DFT results

formula; symmetry; system; functional; remark; result
Fe3MoO6; Ia-3; -; HSE06; the magnetic order is undecided; magnetic moment 0.20 Bohr magnetons per atom
Cu4Si3; P21/m, monoclinic; -; r²SCAN; -; atomic volume 14.1 Å³ per atom
BaPbAc2Ni2Ru2O12; R-3; -; r²SCAN; -; bulk modulus 160 GPa
CaAuAlO4; P212121, orthorhombic; -; r²SCAN; -; "ρ 6.00 g/cc; E_coh 5.10 eV/atom"
LaCuTe2; P21/c, monoclinic; spin polarization neglected; r²SCAN; -; formation enthalpy -1.19 eV/atom
Mn2WO6; Cm, monoclinic; -; r2SCAN+U; -; formation enthalpy -1.92 eV/atom
NaYbScS3; C2/m, monoclinic; -; HSE06; -; formation enthalpy -2.02 eV/atom
Ti6CuGa; P4/mmm, tetragonal; -; r²SCAN; -; "ρ 5.41 g/cc; E_compound − E_competing phases 129 meV atom⁻¹; E_coh 4.44 eV/atom; Fermi-level density of states 1.03 per eV per atom"
Pb2MgIrO6; C2/m, monoclinic; -; HSE06; -; calculated band gap 0.58 eV
NiNb2N4; C2/c, monoclinic; -; r²SCAN; -; "ρ 6.10 g/cc; E_compound − E_competing phases 148 meV atom⁻¹; E_coh 5.91 eV/atom"
MgHfZn2; P63/mmc, hexagonal; -; r²SCAN; -; formation enthalpy -0.09 eV/atom
MnTh2N3; Immm; -; r²SCAN; -; bulk modulus 203 GPa
BeSi(AsO4)2; P-4, tetragonal; -; derived from diffusion Monte Carlo on cohesion (with LDA's fixed nodes) and from the RPA on formation and cohesion (on r2SCAN's orbitals); -; RPA underestimation of the cohesive energy 0.29 eV/atom
Fe7CoRh6; R-3, rhombohedral; u: 4.5, double counting: fixed, bands: r2scan, kelvin: 600; r2SCAN+DMFT at 600 K with U = 4.5 eV and a fixed double counting, paramagnetic; -; "calculated paramagnetic-phase band gap from dynamical mean-field theory 0.0 eV; largest dynamically screened local magnetic moment along a single axis in the paramagnetic phase (DMFT) 2.71 μB; largest DMFT instantaneous on-site magnetic moment (z component) 2.92 μB"
Rh2VIn; Fm-3m; -; r²SCAN; -; bulk modulus 183 GPa
Zr2IrSn; P21/c, monoclinic; -; r²SCAN; -; "ρ 9.72 g/cc; E_compound − E_competing phases 74 meV atom⁻¹; E_coh 6.17 eV/atom; Fermi-level density of states 0.62 per eV per atom"
(001) Fe2Rh2H surface; Cmce, orthorhombic; -; r²SCAN; -; specific surface energy 1.24 J/m^2
Mn3InC; Pm-3m, cubic; -; r²SCAN; -; bulk modulus 114 GPa
Co3In7; Im-3m, cubic; -; r²SCAN; -; calculated band gap 0.00 eV
CoSbF6; P-1, triclinic; -; r2SCAN+U+rVV10; -; "largest local moment 2.63 μB; saturation magnetisation μ_0M_s 0.00 T; energy of the lowest non-ferromagnetic order relative to the ferromagnetic state -8 meV per magnetic atom"
Mn3Rh3Si2B; P-62m; -; r²SCAN; -; "ρ 7.93 g/cc; E_compound − E_competing phases 70 meV atom⁻¹; E_coh 5.22 eV/atom; Fermi-level density of states 0.36 per eV per atom"
(100) CsAgMoS4 surface; P2, monoclinic; -; r2SCAN+rVV10; -; ionization energy 5.66 eV
SrCoMoN3; Cc, monoclinic; -; r²SCAN; -; atomic volume 13.9 Å³ per atom
Mn4Ir3Al; P4/mmm, tetragonal; -; r²SCAN; -; bulk modulus 172 GPa